Simulation summary

| formula | symmetry | functional | remark | result |
|---|---|---|---|---|
| TiNbO2 | R-3m | DFT-r2SCAN | the magnetic order is undecided | net spin moment 0.03 Bohr magnetons per atom |
| LiSbS2 | P2_1/m | DFT-HSE06 | - | computed direct band gap 1.04 eV |